Computed values

PBEsol run on GaIr2Sb (P-6m2, hexagonal) finished: V/N = 17.7 A^3/atom
MACE-MPA-0 (machine-learned potential) run on CoTaGe2Si2 (R3m, rhombohedral) finished: V/N = 15.5 A^3/atom
PBE+U run on In6Au6Gd (C2/m, monoclinic) finished: V/N = 21.7 A^3/atom
PBE run on BiSn (Cmce, orthorhombic), -1.5% uniaxial strain along [010] finished: V/N = 30.1 A^3/atom